crystal	symmetry	system	theory	remark	result
β-Si3N4 (0001) surface without adsorbates	-	F atom (in F3W; bonded to W, and to Si of the surface) of the adsorbed product of the step WF5* → WF4* + F* (earlier: WF6 dissociates at its bond to F), 0.67 nm⁻² coverage	r²SCAN ΔSCF on r²SCAN+rVV10 geometries	its lab check passed, but had no case like this; the surface is metastable, as it has a lower form; the product may have lower forms	EB(F 1s) (adsorbate-free surface E_vac = 0, calibrated to one experimental line) 692.21 eV
non-crystalline SiCN hydrogenated to 21 at.% H (cell formula Si46N32C26H28)	-	reaction Si-H + HCl → Si-Cl + H2 of one molecule with one Si-H bond, at one 1.5 Å bond picked as typical, with the attacked Si bonded to H at 1.50, C at 1.78, C at 1.82 and C at 1.97 Å, and the leaving H to 1 Si, with the molecule beside it, before it reacts	r²SCAN+rVV10	the glass is a bond-switching model	Si···H separation of the attacked centre and the leaving atom 1.49 Å; d(Si–Cl) between the attacked atom and the Cl from the molecule 4.06 Å; Cl–H distance (Cl from the molecule, H the transferred atom) 1.31 Å; separation between the leaving and transferred hydrogen atoms 2.64 Å
Al(C2H5)3 adsorbed on Al/Ni-terminated NiAl(110) precovered with 2.1 PF3 per nm²	-	0.94 nm² cell	optB88-vdW//rev-vdW-DF2	the same calculation in rev-vdW-DF2 missed its lab check on clean surfaces	adsorbate binding energy (negative = attractive) -1.27 eV; change in adsorbate binding energy from the clean surface (positive = weakened, negative = strengthened) -0.02 eV
gaseous NbCl5(SMe2)⁻	-	doublet, anion of: pentachloro(dimethyl sulfide)niobium	ωB97X-D3(BJ)	-	largest chlorine–niobium–sulfur bond angle 178 degrees
zircon-type HfSiO4	-	vacancy–nitrogen complex (Vac_O–N_O), charge +3, atom: N with 1 O at 1.57 Å, 1 Si at 1.81 Å and 2 Hf at 2.24 to 2.34 Å, part of the defect	PBEsol ΔSCF on r²SCAN geometries	such values missed their lab check; less sure, as charge may have moved towards the hole	N 1s core-level shift with respect to N_O in the -1 charge state 5.11 eV
amorphous form of In2O3	-	In atom (neighbours O at 2.13, 2.13, 2.18, 2.19, 2.20 and 2.29 Å; nearest metal In at 3.08 Å), pristine, quenched model 7	HSE06 ΔSCF on r²SCAN geometries	not checked against measurements; a learned potential made the glass	In 3d XPS binding energy shift vs. the mean over In atoms in the defect-free film 0.04 eV
ZnInGaO4	#160	oxygen-site silicon (Si_O), Si_O in an ordered model, O site with 1 Zn / 3 In nearest neighbours, defect charge +4, Si displaced from the lattice site, interstitial-plus-vacancy-like, phonon–free-carrier scattering omitted, 1×10²⁰ cm⁻³	PBEsol (partly with r²SCAN force constants) + T-matrix and Boltzmann transport	the same calculation in r2SCAN missed its lab check on dopants that give free carriers; the defect's scattering is probably a little low; the real, disordered material conducts heat much less well; rough, as an atom is too loosely held to be harmonic	average inverse relaxation time for phonon-defect scattering at 0.5 THz (force-constant change ΔK only) 0.67 ns⁻¹; average inverse relaxation time for phonon-defect scattering at 1 THz (force-constant change ΔK only) 99 ns⁻¹; average inverse relaxation time for phonon-defect scattering at 1.5 THz (force-constant change ΔK only) 110 ns⁻¹; average inverse relaxation time for phonon-defect scattering at 2 THz (force-constant change ΔK only) 260 ns⁻¹; average inverse relaxation time for phonon-defect scattering at 3 THz (force-constant change ΔK only) 140 ns⁻¹; average inverse relaxation time for phonon-defect scattering at 4 THz (force-constant change ΔK only) 160 ns⁻¹
a-InZnO (In:Zn = 1:1)	-	Zn atom (bonded to 4 O; 3.87 Å from the defect) at an O vacancy (charge 0; the missing O was bonded to 4 In; nearest metals In at 1.4 Å, In at 2.0 Å, In at 2.4 Å, In at 2.5 Å and Zn at 3.3 Å)	r²SCAN	such values missed their lab check; a learned potential made the glass	C_Q(⁶⁷Zn) 20.1 MHz; asymmetry ηQ of the quadrupole coupling tensor 0.84
MgO	Fm-3m	F on O's site next to Sc on Mg's site, charge +1, spin 1/2, about C2v symmetry, nucleus: Sc with 5 O at 2.12 to 2.20 Å and 1 F at 2.26 Å, part of the defect and with the most spin	HSE	-	∫(ρ↑ − ρ↓) dV over the atom's Voronoi cell 0.757 electrons; spin-up minus spin-down s occupation in the atom's PAW sphere 0.006 electrons; Np↑ − Np↓ in the atom's PAW sphere 0.006 electrons; d-projected spin magnetization within the atom's PAW sphere 0.758 electrons
rhombohedral LaAlO3	R-3c	Er on Al's site	r²SCAN	-	Bader charge of the Er atom in charge state 0 2.07 e
h-BN (monolayer, free-standing), defect: Ru_B	-	-	r²SCAN+rVV10	the conduction band edge is a weakly bound state; such values missed their lab check	(0/+) donor level below the conduction band 4.98 eV; (-/0) acceptor level below the conduction band 1.63 eV
V_Ga near the SiO2/Al0.25Ga0.75N interface on the polar faces of Al0.25Ga0.75N	-	Al0.25Ga0.75N side of interface 1 (metal face (0001), against SiO2), 5.8 Å deep, coordinated by 4 N	HSE	one site in one model; the defect moves or rebonds away from this site	total spin moment in charge state +3 0.00 μB; shortest distance between N atoms on opposite sides of the vacancy, charge state +3 1.25 Å